When the BeCo/diamond (110) contact is calculated with r2SCAN with HSE06 band edges (remark: this method failed its lab check), the electron injection barrier is 4.26 eV and the hole injection barrier is 1.04 eV.